DFT results

According to r2SCAN, interstitial H at the metastable form of the coincidence interface of Al3Sc(111) with N-terminated wurtzite AlN(000-1) (most stable interstitial site, one solute atom per 1.16 nm², matched at 4:13 surface cells, rotated by 13.9°, AlN strained by 3.2% and 3.2%) (remark: not checked against measurements; an idealized interface, with no sites tried inside the AlN; the clean interface may be only metastable) has an interstitial segregation energy with respect to bulk Al₃Sc (negative if segregation is exothermic) of -1.23 eV.

At the r²SCAN+rVV10 level, interstitial H at the coincidence interface of Al3Sc(111) with two sheets of graphene (most stable interstitial site, one solute atom per 0.87 nm², matched at 3:16 surface cells, rotated by 30°, graphene strained by 1.8% and 1.8%) (remark: not checked against measurements; an idealized interface, with no sites tried inside the graphene) shows an interstitial segregation energy with respect to bulk Al₃Sc (negative if segregation is exothermic) of -1.22 eV.

At the RPBE level, interstitial N at the Σ11 (113)[1-10] symmetric tilt grain boundary in L12 Al3Sc (one solute atom per 1.11 nm²) (remark: not checked against measurements) shows a minimum segregation energy over all sites, referenced to an interstitial site in bulk Al₃Sc (negative = attractive) of -0.57 eV.

At the PBEsol level, interstitial N at the coincidence interface of Al3Sc(111) with Ru(0001) (one solute atom per 0.87 nm², matched at 3:13 surface cells, rotated by 16.1°, Ru strained by 2.7% and 2.7%) (remark: not checked against measurements; an idealized interface, with no sites tried inside the Ru) shows a minimum segregation energy over all sites, referenced to an interstitial site in bulk Al₃Sc (negative = attractive) of -0.62 eV.

At the r2SCAN level, interstitial N at the Al₃Sc(111)/Ta-terminated WC-type TaN(0001) interface (one solute atom per 0.87 nm², matched at 1:4 surface cells, rotated by 0°, TaN strained by -1.6% and -1.6%) (remark: not checked against measurements; an idealized interface, with no sites tried inside the TaN) shows a minimum segregation energy over all sites, referenced to an interstitial site in bulk Al₃Sc (negative = attractive) of -0.40 eV.

According to r2SCAN, interstitial B segregated to the Al₃Sc(111)/α-quartz SiO₂(0001) interface with O termination of the SiO₂ (most stable interstitial site, one solute atom per 0.87 nm², matched at 3:4 surface cells, rotated by 30°, SiO2 strained by 1.7% and 1.7%) (remark: not checked against measurements; an idealized interface, with no sites tried inside the SiO2; the partner has distorted; a lower structure may exist) has an interstitial segregation energy with respect to bulk Al₃Sc (negative if segregation is exothermic) of -1.91 eV.

According to RPBE, interstitial C at the coincidence interface of Al3Sc(111) with Si-terminated 3C-SiC(111) (one solute atom per 1.16 nm², matched at 4:13 surface cells, rotated by 13.9°, SiC strained by 4.1% and 4.1%) (remark: not checked against measurements; an idealized interface, with no sites tried inside the SiC) has a minimum segregation energy over all sites, referenced to an interstitial site in bulk Al₃Sc (negative = attractive) of -0.61 eV.

At the RPBE level, interstitial O at the coincidence interface of Al3Sc(111) with Ti-terminated TiN(111) (one solute atom per 0.87 nm², matched at 1:4 surface cells, rotated by 0°, TiN strained by -3.4% and -3.4%) (remark: not checked against measurements; an idealized interface, with no sites tried inside the TiN) shows a minimum segregation energy over all sites, referenced to an interstitial site in bulk Al₃Sc (negative = attractive) of -0.37 eV.